Relaxed structures from a DFT study of interstitial C near the interface of SiO2 on the polar faces of 4H-SiC (model 3)

They can include metastable forms and reference structures, such as a clean host or a free molecule. Learned potentials proposed many of the starting structures, and made any amorphous part.

A periodic cell (C92H8O62Si119, charge -2), relaxed in r2SCAN:
281
Lattice="11.0972 0 0 -0.4268 11.089 0 -0.2774 0.1456 26.3739" pbc="T T T"
C -0.388 11.049 0.223
C 10.114 3.122 0.44
C 7.97 0.814 0.485
C 7.109 3.773 0.632
C 4.088 4.49 0.61
C 3.258 7.503 0.582
C 5.503 9.677 0.628
Si 9.821 1.259 0.663
C 4.999 1.538 0.702
C 1.912 2.179 0.724
C 1.132 5.26 0.739
C 6.308 6.73 0.747
C 9.284 6 0.783
C 0.293 8.228 0.821
C 8.503 9.02 0.816
C 2.364 10.451 0.846
Si 8.845 4.248 1.249
Si 6.732 2.029 1.255
Si 3.66 2.726 1.254
Si 0.68 3.498 1.257
Si 5.832 4.991 1.279
Si 2.844 5.758 1.258
Si 8.033 7.243 1.344
Si 5.006 7.974 1.271
Si 7.188 10.24 1.317
Si 4.13 10.899 1.277
Si -0.117 6.505 1.367
Si 1.999 8.712 1.359
Si 10.208 9.625 1.383
Si 1.165 0.642 1.643
C 10.37 0.927 2.276
C 6.749 2.03 3.169
C 3.73 2.762 3.176
C 0.746 3.492 3.193
C 8.865 4.236 3.171
C 5.867 4.987 3.177
C 2.891 5.737 3.173
C 8.029 7.229 3.231
C 5.025 7.958 3.181
C 7.203 10.197 3.212
C 4.203 10.891 3.199
C -0.09 6.455 3.255
C 2.053 8.674 3.261
C 10.2 9.419 3.31
C 1.662 0.532 3.437
C 9.753 1.31 3.575
Si 6.332 0.308 3.829
Si 5.447 3.254 3.793
Si 2.453 4.001 3.802
Si 10.579 4.721 3.834
Si 7.593 5.481 3.804
Si 4.595 6.227 3.807
Si 6.744 8.46 3.821
Si 3.752 9.18 3.842
Si 3.36 1.029 3.865
Si 8.445 2.534 3.87
Si 1.617 6.956 3.855
Si 9.752 7.702 3.875
Si 0.786 9.901 3.948
Si 8.919 10.652 3.914
Si 0.365 1.789 3.958
C 6.33 0.295 5.744
C 5.461 3.256 5.712
C 2.478 4.004 5.728
C 7.595 5.474 5.721
C 4.604 6.22 5.72
C 6.735 8.432 5.735
C 3.363 1.043 5.779
C 8.438 2.525 5.775
C 10.588 4.727 5.753
C 1.625 6.951 5.764
C 9.736 7.681 5.782
C 3.756 9.174 5.756
C 0.777 9.9 5.843
C 8.881 10.606 5.829
C 0.39 1.8 5.862
Si 5.884 4.983 6.329
Si 1.646 0.553 6.418
Si 9.748 1.277 6.365
Si 6.738 2.024 6.354
Si 3.759 2.771 6.353
Si 0.784 3.514 6.4
Si 8.879 4.244 6.359
Si 2.902 5.722 6.359
Si -0.081 6.455 6.378
Si 8.023 7.199 6.353
Si 5.031 7.939 6.356
Si 2.055 8.671 6.404
Si 10.161 9.401 6.427
Si 7.177 10.143 6.381
Si 4.197 10.896 6.373
C 6.73 2.016 8.248
C 5.878 4.984 8.234
C 1.63 0.546 8.326
C 9.732 1.279 8.27
C 3.748 2.772 8.254
C 0.78 3.523 8.3
C 8.887 4.252 8.252
C 2.899 5.723 8.268
C -0.073 6.472 8.287
C 8.026 7.202 8.255
C 5.026 7.931 8.262
C 2.054 8.67 8.31
C 10.165 9.411 8.329
C 7.164 10.136 8.28
C 4.18 10.887 8.274
Si 7.169 3.752 8.834
Si -0.091 0.056 8.932
Si 8.025 0.78 8.863
Si 5.015 1.533 8.872
Si 2.056 2.281 8.92
Si 10.162 3.002 8.876
Si 4.168 4.487 8.881
Si 1.197 5.242 8.918
Si 9.315 5.98 8.881
Si 6.322 6.71 8.863
Si 3.324 7.435 8.918
Si 0.348 8.192 8.949
Si 8.457 8.914 8.921
Si 5.457 9.654 8.889
Si 2.475 10.396 8.923
C 8.012 0.768 10.747
C 7.17 3.754 10.708
C 5.002 1.532 10.767
C 2.057 2.288 10.84
C 10.159 2.993 10.766
C 4.157 4.489 10.788
C 1.188 5.244 10.827
C 9.329 5.984 10.777
C 6.328 6.713 10.754
C 3.311 7.431 10.841
C 8.464 8.902 10.847
C 5.451 9.647 10.783
C 2.467 10.401 10.826
C -0.104 0.064 10.856
C 0.349 8.207 10.881
Si 6.731 2.02 11.286
Si 8.889 4.246 11.312
Si 5.884 4.984 11.311
Si 1.617 0.557 11.443
Si 9.677 1.292 11.429
Si 0.75 3.516 11.415
Si 8.033 7.158 11.439
Si 5.034 7.917 11.395
Si 7.164 10.137 11.39
Si 4.179 10.888 11.395
Si 3.77 2.779 11.469
Si 2.883 5.702 11.477
Si -0.076 6.479 11.47
Si 2.061 8.694 11.497
Si 10.159 9.436 11.518
C 6.723 2 13.103
C 8.912 4.257 13.141
C 5.864 4.99 13.134
C 1.614 0.591 13.333
C 0.718 3.521 13.303
C 5.036 7.885 13.276
C 7.147 10.113 13.272
C 4.195 10.885 13.284
C 9.62 1.303 13.364
C 2.872 5.681 13.449
C -0.056 6.489 13.397
C 8.035 7.113 13.376
C 2.088 8.724 13.443
C 3.8 2.785 13.463
C 10.16 9.463 13.493
Si 6.327 0.334 13.771
Si 0.247 1.798 13.848
Si 3.368 1.027 13.924
Si 8.292 2.656 13.867
Si 5.655 3.303 13.899
Si 10.52 4.761 13.889
Si 7.544 5.269 13.89
Si 4.639 6.144 13.868
Si 6.748 8.355 13.852
Si 2.396 3.919 14.05
Si 1.655 6.999 14.044
Si 9.722 7.685 14.026
Si 3.861 9.164 13.97
Si 8.783 10.666 14.006
Si 0.811 9.996 14.073
C 7.172 3.732 15.12
O 6.427 0.542 15.392
O 0.098 1.868 15.464
O 10.217 4.821 15.524
O 4.849 5.948 15.485
H 9.707 7.651 15.511
O 6.709 8.255 15.482
O 3.425 0.847 15.552
O 4.226 9.144 15.61
O 8.454 10.688 15.646
O 2.055 3.645 15.691
O 1.766 7.2 15.687
O 1.008 10.248 15.724
H 7.178 3.725 16.205
Si 1.018 2.652 16.529
Si 5.55 8.746 16.502
Si 7.097 11.106 16.451
Si 2.396 0.171 16.598
Si 10.509 4.877 17.108
Si 4.701 6.051 17.078
Si 1.852 6.76 17.24
O 1.708 1.452 17.348
O 6.301 9.951 17.291
O 7.868 1.226 17.444
O 0.003 3.426 17.525
O 0.584 5.867 17.516
O 3.169 5.881 17.505
O 5.21 7.534 17.517
O 5.491 4.855 17.796
O 2.712 10.526 17.814
O 9.309 5.486 18.012
O 1.809 7.855 18.427
Si 7.561 1.668 18.947
O 7.007 3.184 19.015
Si 5.691 4.1 19.209
Si 9.603 6.258 19.44
O 10.486 7.638 19.422
Si 2.548 10.531 19.426
O 4.431 3.17 19.621
O 6.476 0.682 19.654
O 8.963 1.594 19.741
Si 0.885 8.218 19.727
O 1.118 9.833 19.821
O 3.794 9.614 19.919
O 8.143 6.666 19.976
O 3.023 0.941 20.051
O 5.942 5.221 20.339
O 10.392 5.157 20.343
O 5.855 7.875 20.456
Si 3.806 2.179 20.76
Si 6.742 6.561 20.768
Si 4.753 8.921 21.024
O 1.337 7.634 21.173
Si 6.242 0.593 21.275
Si 9.029 1.654 21.354
O 4.986 1.528 21.657
O 2.884 3.049 21.747
O 5.565 10.147 21.715
O 9.4 3.15 21.792
Si 10.318 4.468 21.809
O 10.092 0.596 21.901
O 7.564 1.239 21.93
O 3.804 8.092 22.016
O 2.749 5.688 22.065
O 7.075 6.421 22.34
Si 2.448 7.265 22.306
O 0.657 4.132 22.431
Si 2.258 4.251 22.632
O 9.575 5.527 22.744
O 8.915 9.596 23.269
Si 8.207 6.008 23.415
Si 9.604 11.066 23.401
O 2.001 7.594 23.853
O 0.052 11.196 23.873
O 2.657 4.198 24.202
O 8.977 0.801 24.317
O 8.665 7.273 24.27
O 6.479 8.678 24.409
Si 8.095 8.755 24.394
O 7.133 2.466 24.523
O 7.672 4.95 24.467
O 5.863 11.124 24.518
O 5.213 4.091 24.593
O 3.989 9.055 24.624
O 4.042 6.382 24.747
Si 7.513 0.996 25.034
Si 3.872 4.805 25.127
Si 3.157 7.726 25.063
Si 5.383 9.686 25.137
Si 6.709 3.866 25.161
Si 1.036 0.384 25.395
O 1.522 1.97 25.647
O 1.911 10.524 25.719
H 9.914 3.643 25.782
O 8.498 9.407 25.782
H 4.7 1.655 25.976
H 0.81 5.429 26.014
H 6.068 6.876 26.025
H 9.058 6.19 26.069
H 0.02 8.387 26.096

A periodic cell (C92H8O62Si119, charge +2), relaxed in r2SCAN:
281
Lattice="11.0972 0 0 -0.4268 11.089 0 -0.2774 0.1456 26.3739" pbc="T T T"
C 7.937 0.82 0.525
C 3.24 7.484 0.546
C 7.096 3.784 0.622
C 4.091 4.509 0.576
C 5.412 9.655 0.562
C -0.009 0.072 0.73
C 4.967 1.542 0.652
C 1.923 2.191 0.734
C 10.086 3.029 0.677
C 1.119 5.211 0.74
C 6.295 6.73 0.72
C 9.273 5.984 0.769
C 0.302 8.173 0.778
C 8.463 9.016 0.798
C 2.359 10.412 0.817
Si 9.678 1.263 1.05
Si 6.67 2.063 1.231
Si 3.675 2.776 1.205
Si 2.837 5.741 1.236
Si 4.979 7.949 1.236
Si 7.056 10.22 1.159
Si 4.129 10.9 1.225
Si 0.683 3.485 1.313
Si 8.803 4.262 1.273
Si 5.818 5.005 1.259
Si 8.009 7.225 1.312
Si 2.013 8.648 1.344
Si -0.13 6.453 1.355
Si 10.208 9.457 1.379
Si 1.589 0.558 1.595
C 9.304 1.124 3.007
C 6.992 10.271 3.046
C 6.641 2.081 3.143
C 3.688 2.777 3.141
C 5.033 7.965 3.149
C 0.674 3.43 3.218
C 8.829 4.251 3.181
C 5.847 5.017 3.158
C 2.87 5.717 3.155
C -0.094 6.434 3.243
C 8.04 7.265 3.204
C 2.111 8.621 3.231
C 4.111 10.899 3.153
C 10.355 9.36 3.269
C 8.152 11.025 3.263
C 1.634 0.514 3.392
Si 6.168 0.397 3.802
Si 8.305 2.589 3.826
Si 5.386 3.313 3.796
Si 2.433 3.994 3.822
Si 7.56 5.514 3.82
Si 4.579 6.237 3.807
Si 6.733 8.466 3.809
Si 3.777 9.164 3.841
Si 3.34 1.07 3.875
Si 10.542 4.72 3.862
Si 1.621 6.924 3.866
Si 9.759 7.678 3.892
Si 0.921 9.826 3.941
Si 0.4 1.739 3.994
Si 9.551 10.662 4.218
C 6.323 0.308 5.686
C 8.458 2.513 5.707
C 5.451 3.275 5.695
C 2.472 4.011 5.72
C 10.583 4.742 5.749
C 7.592 5.494 5.713
C 4.605 6.237 5.705
C 6.756 8.461 5.702
C 3.766 9.183 5.735
C 3.35 1.055 5.758
C 0.358 1.797 5.83
C 1.629 6.955 5.755
C 9.749 7.707 5.778
C 0.803 9.902 5.817
C 8.974 10.661 5.917
Si 6.729 2.036 6.342
Si 5.878 5.003 6.346
Si 1.656 0.55 6.442
Si 3.756 2.788 6.372
Si 0.783 3.544 6.411
Si 8.877 4.263 6.361
Si 2.911 5.734 6.377
Si -0.07 6.465 6.403
Si 8.028 7.217 6.367
Si 5.041 7.952 6.363
Si 2.083 8.661 6.424
Si 7.179 10.165 6.361
Si 4.193 10.899 6.38
Si 9.75 1.332 6.46
Si 10.225 9.377 6.516
C 6.74 2.029 8.216
C 3.753 2.783 8.245
C 8.888 4.26 8.232
C 5.882 4.998 8.224
C 8.034 7.218 8.243
C 5.04 7.946 8.245
C 7.185 10.159 8.242
C 1.631 0.561 8.312
C 9.739 1.31 8.298
C 0.783 3.527 8.284
C 2.907 5.734 8.26
C -0.066 6.482 8.284
C 2.065 8.679 8.302
C 4.188 10.902 8.253
C 10.188 9.417 8.357
Si 7.172 3.766 8.84
Si 8.024 0.798 8.88
Si 5.022 1.547 8.877
Si 2.065 2.296 8.938
Si 10.168 3.031 8.908
Si 4.175 4.5 8.896
Si 1.207 5.252 8.932
Si 9.319 5.993 8.892
Si 6.33 6.723 8.874
Si 3.338 7.445 8.932
Si 8.463 8.924 8.94
Si 5.47 9.668 8.889
Si 2.487 10.406 8.935
Si -0.08 0.072 8.968
Si 0.368 8.191 8.987
C 8.019 0.781 10.741
C 7.178 3.765 10.696
C 6.337 6.725 10.746
C 5.013 1.545 10.753
C 2.064 2.3 10.834
C 10.167 3.011 10.77
C 4.165 4.499 10.782
C 1.197 5.254 10.82
C 9.335 5.996 10.769
C 3.322 7.443 10.833
C 8.472 8.917 10.84
C 5.464 9.66 10.766
C 2.476 10.415 10.816
C -0.095 0.078 10.859
C 0.362 8.216 10.886
Si 6.738 2.034 11.297
Si 8.893 4.261 11.327
Si 5.892 4.996 11.32
Si 9.683 1.308 11.449
Si 0.76 3.529 11.433
Si 5.044 7.929 11.404
Si 7.171 10.149 11.404
Si 4.192 10.902 11.403
Si 1.628 0.571 11.459
Si 3.781 2.791 11.483
Si 2.893 5.713 11.491
Si -0.068 6.486 11.486
Si 8.04 7.17 11.453
Si 2.075 8.706 11.513
Si 10.168 9.447 11.538
C 6.731 2.013 13.102
C 8.918 4.27 13.142
C 5.873 5.002 13.132
C 1.624 0.603 13.332
C 0.726 3.533 13.303
C 5.045 7.896 13.271
C 7.156 10.124 13.27
C 4.207 10.897 13.277
C 9.628 1.315 13.364
C 2.882 5.691 13.441
C -0.048 6.498 13.395
C 8.043 7.125 13.373
C 2.1 8.736 13.436
C 3.809 2.796 13.455
C 10.17 9.474 13.489
Si 6.338 0.347 13.782
Si 3.379 1.038 13.931
Si 0.257 1.81 13.859
Si 8.298 2.67 13.876
Si 5.664 3.316 13.905
Si 10.526 4.77 13.901
Si 7.551 5.28 13.898
Si 4.648 6.154 13.878
Si 6.755 8.366 13.861
Si 1.666 7.01 14.047
Si 9.731 7.696 14.034
Si 3.872 9.176 13.977
Si 8.793 10.676 14.015
Si 2.405 3.93 14.059
Si 0.823 10.007 14.082
C 7.177 3.744 15.121
O 6.452 0.563 15.394
O 3.44 0.853 15.55
O 0.108 1.882 15.467
O 10.21 4.826 15.522
O 4.861 5.949 15.486
H 9.715 7.663 15.515
O 6.714 8.261 15.483
O 4.239 9.158 15.604
O 8.466 10.691 15.644
O 2.066 3.653 15.686
O 1.782 7.214 15.676
O 1.023 10.26 15.721
H 7.181 3.738 16.207
Si 1.029 2.663 16.539
Si 5.557 8.755 16.51
Si 7.114 11.113 16.463
Si 2.411 0.181 16.605
Si 10.509 4.886 17.111
Si 4.704 6.056 17.086
Si 1.858 6.768 17.233
O 1.724 1.462 17.348
O 6.308 9.961 17.291
O 7.901 1.226 17.457
O 0.015 3.442 17.527
O 0.574 5.894 17.495
O 3.168 5.881 17.494
O 5.207 7.543 17.518
O 5.502 4.871 17.814
O 2.727 10.532 17.817
O 9.305 5.484 18.017
O 1.816 7.871 18.412
Si 7.581 1.673 18.953
O 7.007 3.177 19.027
Si 5.699 4.104 19.22
Si 9.601 6.274 19.43
O 10.48 7.653 19.404
Si 2.558 10.533 19.427
O 4.435 3.181 19.637
O 6.523 0.664 19.678
Si 0.879 8.23 19.696
O 8.98 1.625 19.77
O 1.127 9.839 19.828
O 3.803 9.612 19.925
O 8.151 6.677 19.995
O 3.045 0.935 20.071
O 5.959 5.212 20.369
O 10.391 5.18 20.353
O 5.853 7.871 20.49
Si 3.831 2.173 20.764
Si 6.749 6.56 20.773
Si 4.748 8.922 21.031
O 1.322 7.619 21.146
Si 6.262 0.581 21.285
Si 9.025 1.707 21.37
O 5.023 1.539 21.667
O 2.907 3.023 21.781
O 9.352 3.205 21.839
Si 10.322 4.494 21.809
O 5.554 10.144 21.758
O 10.127 0.692 21.978
O 7.597 1.197 21.98
O 3.789 8.099 22.037
O 2.754 5.677 22.073
Si 2.432 7.256 22.256
O 0.654 4.108 22.432
O 7.098 6.433 22.361
Si 2.253 4.235 22.605
O 9.639 5.572 22.788
O 8.726 9.648 23.228
Si 8.247 6.031 23.405
Si 9.474 11.075 23.394
O 1.964 7.565 23.829
O -0.167 11.033 24.098
O 2.645 4.2 24.207
O 8.657 7.3 24.311
O 8.983 0.829 24.429
Si 8.053 8.761 24.396
O 7.11 2.487 24.549
O 7.733 4.971 24.493
O 6.443 8.664 24.505
O 5.229 4.138 24.573
O 3.897 9.107 24.598
O 5.857 11.143 24.56
O 4.061 6.414 24.737
Si 7.503 1.031 25.038
Si 3.122 7.723 24.989
Si 6.719 3.916 25.128
Si 3.87 4.832 25.068
Si 5.311 9.696 25.073
Si 0.8 0.4 25.526
O 1.339 1.967 25.691
O 8.557 9.446 25.78
O 1.697 10.533 25.77
H 4.683 1.677 25.926
H 9.862 3.25 25.952
H 0.785 5.335 26.014
H 6.057 6.871 25.999
H 9.04 6.154 26.053
H 0.032 8.313 26.053

A periodic cell (C92H8O62Si119, charge +2), relaxed in r2SCAN:
281
Lattice="11.0972 0 0 -0.4268 11.089 0 -0.2774 0.1456 26.3739" pbc="T T T"
C 7.964 0.757 0.522
C 7.133 3.752 0.636
C 4.121 4.488 0.583
C 3.269 7.471 0.559
C 5.491 9.635 0.621
C -0.343 11.081 0.616
C 5.028 1.52 0.684
C 1.97 2.169 0.715
C 10.131 2.987 0.65
C 1.154 5.198 0.72
C 6.313 6.701 0.727
Si 9.76 1.162 0.786
C 9.303 5.946 0.769
C 0.346 8.141 0.752
C 8.51 8.971 0.777
C 2.423 10.398 0.817
Si 3.722 2.753 1.212
Si 2.868 5.732 1.238
Si 6.74 2.028 1.258
Si 0.735 3.475 1.294
Si 8.838 4.224 1.279
Si 5.846 4.975 1.27
Si -0.099 6.433 1.34
Si 8.028 7.189 1.306
Si 5.003 7.929 1.256
Si 2.036 8.642 1.347
Si 10.24 9.405 1.336
Si 7.15 10.158 1.291
Si 4.195 10.877 1.26
Si 1.622 0.54 1.569
C 9.633 0.803 2.65
C 3.727 2.764 3.147
C 6.75 2.026 3.175
C 0.779 3.536 3.203
C 8.859 4.282 3.192
C 5.863 4.984 3.17
C 2.893 5.747 3.155
C -0.082 6.453 3.228
C 8.019 7.229 3.199
C 5.001 7.94 3.163
C 2.043 8.677 3.238
C 10.21 9.382 3.235
C 7.125 10.142 3.186
C 4.181 10.891 3.178
C 1.609 0.553 3.375
C 9.841 1.701 3.516
Si 6.301 0.305 3.848
Si 5.428 3.267 3.808
Si 2.499 4.038 3.822
Si 7.562 5.515 3.826
Si 4.587 6.221 3.818
Si 6.696 8.407 3.83
Si 3.747 9.171 3.849
Si 3.367 1.046 3.872
Si 10.58 4.757 3.865
Si 1.621 6.955 3.864
Si 9.739 7.658 3.867
Si 0.782 9.887 3.943
Si 8.82 10.403 3.871
Si 0.548 1.907 4.035
Si 8.294 2.708 3.959
C 6.309 0.307 5.731
C 5.446 3.264 5.707
C 2.473 4.016 5.723
C 7.583 5.492 5.72
C 4.595 6.227 5.713
C 6.726 8.439 5.72
C 3.747 9.18 5.741
C 8.877 10.661 5.715
C 3.337 1.05 5.757
C 0.367 1.81 5.845
C 8.416 2.548 5.789
C 10.58 4.747 5.753
C 1.619 6.96 5.752
C 9.727 7.703 5.752
C 0.77 9.914 5.808
Si 1.644 0.546 6.445
Si 9.723 1.302 6.389
Si 6.7 2.029 6.386
Si 3.747 2.782 6.375
Si 0.78 3.554 6.428
Si 8.871 4.286 6.394
Si 5.869 4.996 6.353
Si 2.899 5.737 6.382
Si -0.083 6.479 6.398
Si 8.012 7.215 6.372
Si 5.018 7.944 6.373
Si 2.053 8.675 6.415
Si 10.162 9.418 6.416
Si 7.15 10.157 6.373
Si 4.177 10.896 6.388
C 9.722 1.287 8.248
C 6.719 2.027 8.244
C 3.739 2.78 8.248
C 5.869 4.994 8.23
C 8.02 7.214 8.246
C 7.167 10.15 8.247
C 1.618 0.559 8.312
C 0.771 3.531 8.291
C 8.877 4.265 8.251
C 2.891 5.734 8.263
C -0.084 6.487 8.278
C 5.018 7.942 8.253
C 2.043 8.684 8.295
C 10.149 9.431 8.293
C 4.17 10.899 8.26
Si 10.997 0.065 8.944
Si 8.012 0.79 8.874
Si 5.003 1.543 8.891
Si 2.051 2.293 8.94
Si 10.153 3.015 8.89
Si 7.157 3.765 8.852
Si 4.159 4.498 8.899
Si 1.19 5.257 8.934
Si 9.306 5.997 8.9
Si 6.314 6.721 8.877
Si 3.315 7.447 8.933
Si 8.449 8.924 8.929
Si 5.451 9.665 8.892
Si 2.469 10.405 8.936
Si 0.338 8.207 8.956
C 8.007 0.778 10.736
C 7.163 3.764 10.704
C 6.322 6.723 10.748
C -0.111 0.074 10.843
C 4.996 1.543 10.763
C 2.05 2.298 10.834
C 10.151 3 10.758
C 4.149 4.498 10.785
C 1.18 5.254 10.821
C 9.322 5.995 10.773
C 3.303 7.442 10.834
C 8.459 8.914 10.833
C 5.448 9.659 10.768
C 2.461 10.413 10.817
C 0.34 8.221 10.867
Si 6.724 2.03 11.298
Si 8.882 4.256 11.324
Si 5.877 4.995 11.323
Si 9.67 1.301 11.442
Si 0.743 3.526 11.428
Si 5.027 7.927 11.404
Si 7.158 10.146 11.4
Si 4.176 10.899 11.407
Si 1.611 0.568 11.454
Si 3.765 2.789 11.487
Si 2.877 5.712 11.492
Si -0.083 6.49 11.481
Si 8.026 7.169 11.452
Si 2.054 8.706 11.507
Si 10.152 9.447 11.529
C 6.719 2.009 13.102
C 8.907 4.266 13.139
C 5.859 4.999 13.134
C 1.609 0.6 13.328
C 0.712 3.53 13.299
C 5.03 7.894 13.271
C 7.143 10.121 13.267
C 4.194 10.894 13.281
C 9.616 1.311 13.359
C 2.868 5.689 13.442
C -0.06 6.499 13.392
C 8.03 7.123 13.372
C 2.083 8.734 13.433
C 3.795 2.793 13.457
C 10.157 9.472 13.482
Si 6.326 0.343 13.783
Si 3.364 1.035 13.931
Si 0.243 1.807 13.855
Si 8.287 2.666 13.873
Si 5.652 3.313 13.905
Si 10.515 4.77 13.898
Si 7.539 5.277 13.896
Si 4.635 6.152 13.88
Si 6.741 8.364 13.859
Si 1.653 7.009 14.048
Si 9.718 7.696 14.03
Si 3.857 9.173 13.977
Si 8.78 10.672 14.01
Si 2.391 3.926 14.057
Si 0.809 10.005 14.079
C 7.168 3.741 15.12
O 6.446 0.56 15.395
O 3.425 0.85 15.55
O 0.094 1.877 15.464
O 10.201 4.829 15.521
O 4.854 5.946 15.487
H 9.704 7.666 15.511
O 6.7 8.26 15.482
O 4.224 9.155 15.604
O 8.457 10.682 15.639
O 2.05 3.648 15.685
O 1.775 7.211 15.678
O 1.011 10.255 15.719
H 7.173 3.736 16.206
Si 1.016 2.656 16.537
Si 5.543 8.753 16.51
Si 7.108 11.106 16.462
Si 2.398 0.174 16.606
Si 10.502 4.884 17.109
Si 4.7 6.052 17.087
Si 1.855 6.76 17.234
O 1.709 1.455 17.349
O 6.297 9.958 17.291
O 7.909 1.213 17.459
O 0.002 3.437 17.524
O 0.569 5.889 17.495
O 3.163 5.869 17.492
O 5.196 7.541 17.519
O 5.503 4.87 17.814
O 2.718 10.525 17.816
O 9.303 5.484 18.023
O 1.82 7.857 18.42
Si 7.593 1.669 18.953
O 7.021 3.174 19.015
Si 5.709 4.096 19.215
Si 9.611 6.261 19.439
O 10.49 7.641 19.422
Si 2.569 10.52 19.428
O 4.45 3.164 19.631
O 6.536 0.665 19.683
Si 0.89 8.217 19.709
O 8.989 1.619 19.775
O 1.141 9.825 19.842
O 3.818 9.598 19.919
O 8.165 6.662 20.017
O 3.061 0.921 20.075
O 10.409 5.16 20.349
O 5.969 5.196 20.371
O 5.864 7.852 20.505
Si 3.847 2.163 20.761
Si 6.758 6.54 20.785
Si 4.762 8.914 21.032
O 1.335 7.607 21.161
Si 6.276 0.575 21.289
Si 9.038 1.696 21.375
O 5.037 1.533 21.672
O 2.924 3.019 21.774
O 9.374 3.191 21.847
Si 10.344 4.48 21.807
O 5.57 10.136 21.752
O 10.139 0.682 21.984
O 7.611 1.186 21.992
O 3.8 8.105 22.047
O 2.777 5.675 22.086
Si 2.449 7.253 22.271
O 0.676 4.103 22.437
O 7.104 6.399 22.374
Si 2.277 4.229 22.608
O 9.657 5.56 22.78
O 8.754 9.633 23.229
Si 8.264 6.002 23.407
Si 9.514 11.054 23.398
O 1.991 7.563 23.846
O -0.101 11.014 24.057
O 2.678 4.181 24.207
O 8.677 7.273 24.309
Si 8.069 8.733 24.384
O 9.026 0.803 24.459
O 7.771 4.929 24.496
O 6.462 8.626 24.503
O 7.136 2.447 24.568
O 5.263 4.117 24.587
O 3.941 9.085 24.645
O 5.877 11.1 24.553
O 4.083 6.393 24.746
Si 7.514 0.98 25.036
Si 3.152 7.707 25.008
Si 6.751 3.883 25.14
Si 3.9 4.811 25.074
Si 5.358 9.662 25.122
Si 0.922 0.363 25.469
O 1.403 1.949 25.666
O 1.825 10.526 25.747
O 8.556 9.431 25.761
H 9.92 3.33 25.94
H 4.756 1.652 25.958
H 0.828 5.346 25.994
H 6.055 6.845 26.005
H 0.081 8.285 26.027
H 9.061 6.117 26.052
